1. Ti2PtNiGe2 (space group R3m), -1% uniaxial strain along [0001]: DFT (PBEsol) calculated E_gap 0.86 eV
2. ordered Si0.5Sn0.25Ge0.25 (space group Cc, no. 9), +2% uniaxial strain along [001], other dimensions held: HSE06 hybrid DFT (remark: without LO-TO splitting) highest phonon wavenumber at q = 0 (without LO–TO splitting) 474 cm^-1
3. MgZrPtAg (space group F-43m): mBEEF average volume per atom 17.7 Å³ per atom
4. LaLuV2O8 (space group I-4m2, no. 119): DFT (PBEsol) Hill-averaged shear modulus G_H 43.28 GPa, Young's modulus (Voigt–Reuss–Hill average) 116.8 GPa, maximum phonon frequency at Γ (simulation cell) 898.2 cm^-1, ΔH_mix relative to LaVO4 (I41/amd) and LuVO4 (I41/amd) 25.80 meV atom⁻¹, ν_H 0.349, polycrystalline longitudinal elastic wave velocity v_l 5.846 km s⁻¹
5. NbAu5 (space group P2/m, no. 10): r2SCAN+D3(BJ)-ATM average volume per atom 17.5 Å³ per atom
6. KNaZnTe2 (space group I-4m2): vdW-DF3-opt1 average volume per atom 30.2 Å³ per atom
7. SrAs2S4 (space group P1): r2SCAN+D3(BJ)-ATM mean electronic dielectric constant ε_∞ 5.984, static refractive index n(0) averaged over directions 2.446
8. Zn3PI3 (space group Pm): HSE06 hybrid DFT calculated E_gap 3.02 eV
9. Pd9AlIn2 (space group Immm): HSEsol average volume per atom 15.1 Å³ per atom
10. Zr3SiC (space group Pm-3m, no. 221): HSE06 hybrid DFT ν_H 0.409, polycrystalline longitudinal elastic wave velocity v_l 5.717 km s⁻¹, transverse sound velocity v_t of the polycrystalline aggregate 2.247 km s⁻¹, θ_D from the mean sound velocity 291.3 K
11. Pb3MoO6 (space group R-3), on the lattice of Ca3MoO6: HSE06 hybrid DFT calculated E_gap 1.86 eV
12. SrLaPdIn (space group F-43m): vdW-DF density of electronic states g(E) within roughly 0.2 eV on either side of the Fermi level 0.896 states/eV per atom, mean carrier speed at the Fermi energy 3.657 10⁵ m/s
13. HfZrRu2Sb2 (space group P-4m2, no. 115): HSE06 hybrid DFT (remark: without LO-TO splitting) highest phonon wavenumber at q = 0 (without LO–TO splitting) 203 cm^-1
14. B19 VPt, +4.5% uniaxial strain along [001]: MEAM (force field) lowest zone-centre optic mode frequency (negative when imaginary) 77.86 cm^-1
15. Tl2SnZn2Te4 (space group C2/m, no. 12): HSE06 hybrid DFT E_form -0.41 eV per atom
16. ScY2AlN4 (space group P2/m, no. 10): MACE-MPA-0 (machine-learned potential) average volume per atom 12.4 Å³ per atom
17. Zn2GaAl (space group C2/m), at 16 GPa: HISS lowest zone-centre optic mode frequency (negative when imaginary) 104.1 cm^-1
18. Rb2AgCuTe2 (space group P-6m2, no. 187), on the lattice of K2AgCuTe2: r2SCAN meta-GGA average nearest-neighbour interatomic distance 2.991 Å, mean Rb-site bond distance (CN = 12) 3.631 Å
19. Ta3WCo2 (space group Fmm2, no. 42), +1.5% biaxial strain in the (001) plane: DFT (PBEsol) average volume per atom 14.9 Å³ per atom
20. Ti4Al (space group I4/m, no. 87): DFT (PBEsol) (remark: doubtful) ρ_ph(300 K) in the ab plane 108.2 μΩ cm, ρ_ph(300 K) along c 131.9 μΩ cm, electron-phonon interaction constant lambda 0.868, electronic mean free path ℓ at room temperature 1.183 nm
21. Sc5AlN6 (space group Pmmm): SevenNet-0 (machine-learned potential) Hill-averaged shear modulus G_H 109.9 GPa, Young's modulus (Voigt–Reuss–Hill average) 279.0 GPa, ν_H 0.270, polycrystalline longitudinal elastic wave velocity v_l 9.072 km s⁻¹, transverse sound velocity v_t of the polycrystalline aggregate 5.096 km s⁻¹, θ_D from the mean sound velocity 759.5 K
22. SrPt2As2 (space group I4/mmm): DFT-LDA density of electronic states g(E) within roughly 0.2 eV on either side of the Fermi level 0.431 states/eV per atom
23. Sc2RuIr (space group Fm-3m, no. 225): DFT (PBEsol) density of electronic states g(E) within roughly 0.2 eV on either side of the Fermi level 0.443 states/eV per atom, mean carrier speed at the Fermi energy 7.508 10⁵ m/s, Hill-averaged shear modulus G_H 79.60 GPa, Young's modulus (Voigt–Reuss–Hill average) 207.0 GPa, elastic tensor component C11 294.1 GPa, elastic tensor component C12 112.0 GPa
24. AgGaSeTe (space group I2_12_12_1, no. 24): vdW-DF3-opt2 average volume per atom 27.8 Å³ per atom
25. CdSbCl (space group P2_1/m, no. 11): PET-OMAD-S+D3(BJ) (machine-learned potential) (remark: doubtful: this method may have relaxed the cell to another structure than the given one; without LO-TO splitting) highest phonon wavenumber at q = 0 (without LO–TO splitting) 219 cm^-1
26. Tl2O6BrCl (space group R3m, no. 160): r2SCAN meta-GGA average volume per atom 17.5 Å³ per atom
27. Sn4SiGe3 (space group R3m): MACE-MPA-0 (machine-learned potential) average volume per atom 28.6 Å³ per atom
28. AgAs3O6 (space group P2/m, no. 10): DFT (PBEsol) E_form -0.65 eV per atom
29. Ni6BSn2 (space group Fm-3m, no. 225): PET-OMat-S (machine-learned potential) (remark: without LO-TO splitting) highest phonon wavenumber at q = 0 (without LO–TO splitting) 622 cm^-1
30. In7P2As2Sb3 (space group R3m, no. 160), +2.4% uniaxial strain along [0001]: PET-OMat-S (machine-learned potential) total energy per atom referenced to zero strain 4.031 meV atom⁻¹, stress along the uniaxial loading direction (positive for tension) 1.696 GPa
31. Cs3RbLi2P2 (space group Pm, no. 6), +3% uniaxial strain along [100]: AM05 calculated E_g (direct) 0.936 eV
32. BeCdSi2Bi4 (space group I-4, no. 82): PET-OMat-S (machine-learned potential) Hill-averaged shear modulus G_H 19.46 GPa, Young's modulus (Voigt–Reuss–Hill average) 50.40 GPa, elastic tensor component C11 58.06 GPa, elastic tensor component C12 33.16 GPa, elastic tensor component C13 31.93 GPa, elastic tensor component C33 58.96 GPa